reactant complex of the gas-phase ligand exchange Al(CH3CH(CH3)O)(CH3)2 + BH3 → AlH(CH3CH(CH3)O)(CH3) + BH2CH3, spin singlet
functional: PBE0-D3(BJ)//ωB97X-D3(BJ)
remark: not checked against measurements
H − H(separated reactants) at 298 K: -165.1 kJ/mol